Calculated properties

1. Mn6AgZnCN [P4mm], (1,1) superlattice: r2SCAN density of states within about 0.4 eV of the Fermi energy 0.358 states/eV per atom, spin polarization near E_F -13.68 %, highest spin magnetic moment among all atomic sites 3.109 Bohr magnetons
2. Sr2ZrTiO6 [P4/mmm], (1,1) superlattice: PBE (remark: doubtful) electron effective mass m* 0.67 m0
3. Pb2HfZrO6 [P4mm], (1,1) superlattice: PBEsol calculated density 9.115 g/cm³, mean NN distance 2.134 Å, lattice parameter a 4.107 Å, unit cell dimension c 8.426 Å, average bond length from Hf to its 6 closest atoms 2.077 Å, average bond length from Zr to its 6 closest atoms 2.092 Å
4. WSe2 (tungsten diselenide), free-standing 2D crystal, 180°-twisted bilayer, Se-on-Se stacking: HSE06@PBE (remark: doubtful: the step to a band edge, which was taken from another method's bands, may not hold here) E_vac − E_VBM 5.30 eV
5. Sb2Se2Te, free-standing 2D crystal, parallel-stacked bilayer, Se on top of Se: r²SCAN+D3(BJ) adhesion energy between the two layers 0.189 J m-2
6. Zn2STe [P-4m2]: PBEsol calculated density 5.185 g/cm³, mean NN distance 2.425 Å, lattice parameter a 4.046 Å, unit cell dimension c 5.681 Å, average bond length from Te to its 4 closest atoms 2.578 Å
7. GeC (germanium carbide), free-standing 2D crystal, parallel-stacked bilayer, C on top of C: HSE06 computed lowest direct bandgap 2.131 eV
8. Ga3AlSb4 [Amm2]: r2SCAN formation energy from the elements -0.23 eV/atom
9. MnFeCo [I4mm]: r2SCAN net magnetic moment μ 2.37 μ_B/atom
10. Sc2TaNbRu4 [P4/nmm], (2,2) superlattice: PBEsol density of states within about 0.4 eV of the Fermi energy 0.256 states/eV per atom, Voigt–Reuss–Hill shear modulus 104.6 GPa, isotropic Young's modulus in the Voigt–Reuss–Hill (VRH) scheme 270.6 GPa, ν (Hill average) 0.294, polycrystalline longitudinal sound velocity 5.911 km/s, aggregate shear-wave velocity V_S 3.193 km/s
11. Na2BiSbS3Se [Imm2], 1 + 1 superlattice: PBE harmonic mean of the directional hole effective masses 0.089 m0
12. TiVMo [Imma]: PET-OMAD-S (machine-learned potential) Debye temperature Θ_D from the average sound velocity 351.6 K
13. Be2Fe2CoNiSi2 [P-4m2], (1,1) superlattice: SevenNet-0 (machine-learned potential) formation energy from the elements -0.50 eV/atom
14. SnSb2Te4, free-standing 2D crystal: PET-MAD-S 1.6 (machine-learned potential) (remark: doubtful: it includes the strain energy of another functional's geometry) formation energy from the elements -0.17 eV/atom
15. CoNiAl2 [P4/mmm]: PBE net magnetic moment μ 0.13 μ_B/atom
16. GaAlBi2 [P3m1]: revPBE+D3(BJ) cell volume per atom 31.5 Å³ per atom
17. PdRuFe4 [Cmmm], 1 + 1 superlattice: MACE-MPA-0 (machine-learned potential) formation energy from the elements 0.12 eV/atom
18. LaPd2Sb2 [P4/nmm]: optB88-vdW density of states within about 0.4 eV of the Fermi energy 0.411 states/eV per atom
19. LiBiTi2O6 [R3]: PBEsol computed electronic band gap 2.70 eV
20. AlBNP [P3m1]: MACE-MPA-0 (machine-learned potential) formation energy from the elements -0.71 eV/atom
21. CoBr2 (cobalt(II) bromide), free-standing 2D crystal, parallel-stacked bilayer, Br on top of Br: vdW-DF2 net magnetic moment μ 1.00 μ_B/atom
22. YGaSc4N6 [P2/m], 1 + 1 superlattice: LDA formation energy from the elements -1.88 eV/atom
23. Cd2Hg2S3Se [Pmm2], (2,2) superlattice: PBE calculated density 6.053 g/cm³, mean NN distance 2.595 Å, lattice parameter a 4.265 Å, lattice constant b 8.545 Å, unit cell dimension c 12.06 Å, average bond length from Cd to its 4 closest atoms 2.602 Å
24. SbGaSe2S, free-standing 2D crystal, bilayer, 0° twist, Se atop S: LDA (remark: doubtful) CBM depth below vacuum 4.92 eV